{"formula": "KNiRhBr₆", "sg": "No. 149", "xc": "r2SCAN+U+rVV10", "average QTAIM atomic volume of K [Å3]": 22.4, "average QTAIM atomic volume of Ni [Å3]": 11.1, "average QTAIM atomic volume of Rh [Å3]": 14.5, "average QTAIM atomic volume of Br [Å3]": 34.6}
{"formula": "Fr₂SeCl₆", "sg": "No. 225", "xc": "r2SCAN+rVV10", "principal EFG component Vzz at the Fr site [×10²¹ V/m²]": 0.00, "principal EFG component Vzz at the Se site [×10²¹ V/m²]": 0.00, "principal EFG component Vzz at the Cl site [×10²¹ V/m²]": 21.6, "ηQ(Cl)": 0.00, "size of the Cl NMR quadrupolar coupling CQ [MHz]": 42.7, "frequency of the uppermost Cl NQR line [MHz]": 21.3}